When Ca₂CuTcO₆ [No. 14] is calculated with r²SCAN+U, the Cu quadrupolar coupling constant CQ (absolute value) is 76.2 MHz, the max. NQR freq. (Cu) is 43.2 MHz, the electric field gradient (EFG) Vzz at technetium nuclei is 2.64 ×10²¹ V/m², the electric field gradient asymmetry η at the technetium nucleus is 0.99, the Tc quadrupolar coupling constant CQ (absolute value) is 8.24 MHz and the max. NQR freq. (Tc) is 1.26 MHz.
When YGa₆ [No. 125] is calculated with DFT (r2SCAN), the CIELAB lightness L* is 84, the colour parameter a* is 2, the colour coordinate b* is -1 and the colour coordinate C* (CIELAB) is 3.
When LaAg2Zn [Cmcm] is calculated with DFT (r2SCAN), the optical dielectric constant (real part, 633 nm) is -10 and the imaginary relative permittivity (2nk) at 633 nm is 11.
We ran DFT (r2SCAN) on Pd₂CuAg [No. 166] and found that its bare Drude plasma energy is 6.38 eV, its smallest principal Drude plasma energy ħω_p is 5.78 eV, its plasmonic quality factor −ε1/ε2 at 633 nm is 0.49, its solar-weighted absorptance of an optically thick sample is 33 %, its visible light transmittance of a 10 nm film is 27 % and its bandwidth of hyperbolic dispersion is 0.00 eV.
We ran r²SCAN+rVV10 on CH₃N₄NaO₂ [No. 14] and found that its 46 component of the elastic stiffness tensor in Voigt notation is 7.7 GPa.
We ran DFT (r2SCAN) on CdZn3Al8S16 [R3m] and found that its Cd 4d orbital occupancy per atom is 10, its occupied Cd 4d band center relative to the valence band maximum is -7.72 eV, its Zn 3d orbital occupancy per atom is 10, its occupied Zn 3d band center relative to the valence band maximum is -6.13 eV, its Al 3p orbital occupancy per atom is 1.7 and its S 3p orbital occupancy per atom is 4.8.
When MnW3(PO4)6 [R3] is calculated with r²SCAN+U shifted to the HSE06 gap, the static index of refraction (electronic only) is 2.00, the clamped-ion dielectric permittivity ε(∞) is 4.01, the real refractive index (589 nm) is 1.58, the long-wavelength birefringence is 0.022, the birefringence at 589 nm is 0.094 and the absorption threshold for vertical transitions at α = 1 μm⁻¹ is 1.32 eV.
We ran r²SCAN+rVV10 on Ba₂CdP₂ [No. 36] and found that its Ba 5p orbital occupancy per atom is 6.0, its occupied Ba 5p band center relative to the valence band maximum is -13.00 eV, its Cd 4d orbital occupancy per atom is 10, its occupied Cd 4d band center relative to the valence band maximum is -8.51 eV, its P 3p orbital occupancy per atom is 4.8 and its occupied P 3p band center relative to the valence band maximum is -1.37 eV.
When Cs2GaCrF6 [Fm-3m] is calculated with hybrid DFT (HSE06), the size of the largest magnetic moment inside any chromium atomic sphere is 2.45 μ_B.
We ran DFT (r2SCAN) on SrAg₃Al [No. 63] and found that its absorptive part of the interband relative permittivity at 3 eV is 5.7 and its absorptive part of the interband relative permittivity at 5 eV is 3.8.
We ran r²SCAN+U on YbU(BO₃)₂ [No. 148] and found that its local magnetic moment on Yb is -0.51 μ_B and its local magnetic moment on U is 2.14 μ_B.
When Mg5Zn2Al [P63/mmc] is calculated with DFT (r2SCAN), the CIELAB lightness L* is 92, the colour parameter a* is -1, the colour coordinate b* is -1 and the colour coordinate C* (CIELAB) is 1.